Computed values

formula, space group, system, method, volume [A^3/atom]
InGa₃AsSb₃, "Amm2, orthorhombic", -, LDA, 27.5
Pt₃SnSb₂, "Cmcm, orthorhombic", -, r2SCAN, 20.6
HfZr₂S₅Te, "P1, triclinic", (001) plane strained biaxially by -1%, r2SCAN+D3(BJ), 24.1
Sr₃SiN₃, "R3̄, rhombohedral", -, HSE06, 18.1
MgZn₃Se₃Te, "Imm2, orthorhombic", -, PET-OMAD-S (machine-learned potential), 24.7
Fr₃CuAg₂As₂, "C2/m, monoclinic", -, HSE06, 34.6
NpRh2Ge2, I4/mmm, +4.5% uniaxial strain along [001], r2SCAN, 18.3
Ag7Tl, Fm-3m, -, PBEsol, 17.5